Calculated properties

Q: What does DFT-HSE06 give for Al on Hf's site next to Nb on Hf's site in monoclinic HfO2 [P21/c] (charge +1, spin 1/2, about C1 symmetry, nucleus: O with 3 Hf at 2.03 to 2.16 Å, 2.76 Å from the atom with the most spin) (remark: a lower, rearranged state exists)?
A: The ¹⁷O HFC principal value A_ii (lowest in magnitude) is -1.29 MHz, the ¹⁷O A-tensor eigenvalue of intermediate magnitude is -1.63 MHz, the largest-magnitude principal value of the ¹⁷O hyperfine tensor is -23.1 MHz and the core-polarization contribution to the ¹⁷O isotropic hyperfine coupling constant is 5.92 MHz.

Q: What does DFT-HSE06 give for the (Ge(Al) + Ga(Al)) complex in sapphire (Al2O3) (charge 0, spin 1/2, about C3 symmetry, nucleus: O with 2 Al at 1.84 to 1.85 Å, 1 Ga at 2.05 Å and 1 Ge at 2.12 Å, 2.12 Å from the atom with the most spin, mean of 3 alike) (remark: this charge is never the stable one)?
A: The ¹⁷O HFC principal value A_ii (lowest in magnitude) is -48.0 MHz, the ¹⁷O A-tensor eigenvalue of intermediate magnitude is -48.1 MHz, the largest-magnitude principal value of the ¹⁷O hyperfine tensor is -79.5 MHz and the core-polarization contribution to the ¹⁷O isotropic hyperfine coupling constant is 7.70 MHz.

Task: estimate the DFT-HSE06 result for the (Vac(O) + Ge(Y)) complex in cubic Y2O3 [Ia-3] (charge 0, spin 1/2, on the Y site with 6 O at a mean 2.28 Å, about C1 symmetry, nucleus: O with 1 Ge at 1.92 Å and 3 Y at 2.31 to 2.44 Å, 1.92 Å from the atom with the most spin) (remark: this charge is never the stable one).
Answer: ¹⁷O HFC principal value A_ii (lowest in magnitude) -5.58 MHz, ¹⁷O A-tensor eigenvalue of intermediate magnitude -8.94 MHz, largest-magnitude principal value of the ¹⁷O hyperfine tensor -30.2 MHz and core-polarization contribution to the ¹⁷O isotropic hyperfine coupling constant 4.48 MHz

Task: estimate the DFT-HSE06 result for the (Vac(O) + Sr(Zr)) complex in monoclinic ZrO2 (charge +1, spin 1/2, on the O site with 3 Zr at a mean 2.09 Å, about C1 symmetry, nucleus: O with 3 Zr at 2.04 to 2.11 Å, 2.7 Å from the atom with the most spin) (remark: this charge is never the stable one).
Answer: ¹⁷O HFC principal value A_ii (lowest in magnitude) -0.48 MHz, ¹⁷O A-tensor eigenvalue of intermediate magnitude -0.52 MHz, largest-magnitude principal value of the ¹⁷O hyperfine tensor -11.6 MHz and core-polarization contribution to the ¹⁷O isotropic hyperfine coupling constant 2.84 MHz

Task: estimate the DFT-HSE06 result for N on O's site next to N on O's site in hexagonal La2O3 [P-3m1] (charge +2, spin 1, on the O site with 6 La at a mean 2.73 Å and the O site with 4 La at a mean 2.39 Å, about Cs symmetry, nucleus: O with 4 La at 2.36 to 2.42 Å, 3.15 Å from the atom with the most spin, mean of 2 alike).
Answer: ¹⁷O HFC principal value A_ii (lowest in magnitude) -0.16 MHz, ¹⁷O A-tensor eigenvalue of intermediate magnitude -1.01 MHz, largest-magnitude principal value of the ¹⁷O hyperfine tensor -2.88 MHz and core-polarization contribution to the ¹⁷O isotropic hyperfine coupling constant 0.78 MHz

Task: estimate the DFT-HSE06 result for the Mn(Hf) defect in HfZrO4 [Pc] (polar orthorhombic phase, Hf and Zr in alternate (001) planes, charge 0, spin 3/2, about C1 symmetry, nucleus: O with 1 Mn at 1.92 Å, 1 Hf at 2.23 Å and 1 Zr at 2.24 Å, 1.92 Å from the atom with the most spin).
Answer: ¹⁷O HFC principal value A_ii (lowest in magnitude) -2.54 MHz, ¹⁷O A-tensor eigenvalue of intermediate magnitude -6.14 MHz, largest-magnitude principal value of the ¹⁷O hyperfine tensor 11.4 MHz and core-polarization contribution to the ¹⁷O isotropic hyperfine coupling constant -0.58 MHz

Task: estimate the DFT-HSE06 result for the (Si(Hf) + B(Si)) complex in HfSiO4 [I41/amd] (charge -2, spin 1/2, about Cs symmetry, nucleus: O with 1 Si at 1.61 Å and 1 Hf at 2.10 Å, 2.37 Å from the atom with the most spin, mean of 2 alike).
Answer: ¹⁷O HFC principal value A_ii (lowest in magnitude) -76.9 MHz, ¹⁷O A-tensor eigenvalue of intermediate magnitude -77.0 MHz, largest-magnitude principal value of the ¹⁷O hyperfine tensor -95.1 MHz and core-polarization contribution to the ¹⁷O isotropic hyperfine coupling constant 3.50 MHz

Q: What does DFT-HSE06 give for B on Mg's site next to F on O's site in MgO [Fm-3m] (charge +1, spin 1/2, about Cs symmetry, nucleus: O with 1 B at 1.51 Å and 5 Mg at 2.09 to 2.46 Å, 1.51 Å from the atom with the most spin)?
A: The ¹⁷O HFC principal value A_ii (lowest in magnitude) is -42.2 MHz, the ¹⁷O A-tensor eigenvalue of intermediate magnitude is -42.5 MHz, the largest-magnitude principal value of the ¹⁷O hyperfine tensor is -58.4 MHz and the core-polarization contribution to the ¹⁷O isotropic hyperfine coupling constant is 2.51 MHz.